Crystal & Space group & System & Theory & Remark & Result \\
\hline
V$_{2}$Ti$_{2}$C$_{3}$ & R3m, no. 160 & - & SCAN+rVV10 & doubtful: it includes the strain energy of another functional's geometry & enthalpy of formation -0.72 eV atom⁻¹ \\
In$_{3}$Pt$_{2}$ & P$\bar{3}$m1, no. 164 & -4.5% uniaxial strain along [0001], other dimensions held & r2SCAN & - & DOS within ~0.2 eV of E$_{F}$ 0.205 states/eV per atom; ΔE vs. the undeformed cell 31.04 meV/atom; uniaxial normal stress (compression negative) -12.24 GPa \\